- tetragonal Sn2Pb3SeTe4(100) slab in I4mm, tetragonal, film thickness 6.7 Å: PBEsol conduction band minimum below the vacuum level 4.19 eV
- hexagonal HfAlN2F(11-20) slab in P-6m2, hexagonal, film thickness 10.0 Å: PBE0@PBE conduction band minimum below the vacuum level 3.07 eV
- MgF2 in Pa-3, (001) surface, 9.9 Å film: PBEsol conduction band minimum below the vacuum level 2.68 eV
- Ge2SeTe in Cm, (010) surface, 10.1 Å film: PBEsol conduction band minimum below the vacuum level 4.25 eV